Fe5Co3 (Im-3m), (001)-plane biaxial strain: +1.6% by WC => net magnetic moment μ 2.27 μB/atom
cubic SrVO3 (Pm-3m), magnetic ordering: ferromagnetic by PBE (remark: doubtful) => net magnetic moment μ 0.07 μB/atom
Sr2NiMoO6 (I4/m), +3% axial strain along [100] at fixed cross-section by r2SCAN => net magnetic moment μ 0.20 μB/atom
monoclinic CoGeO3, magnetic ordering: ferromagnetic by LDA => net magnetic moment μ 0.60 μB/atom